DFT results

Si3C [P-4m2], +3.6% biaxial strain in the (001) plane, other dimensions held by DFT-LDA (remark: without LO-TO splitting) => maximum zone-center phonon frequency (no LO-TO splitting) 590 1/cm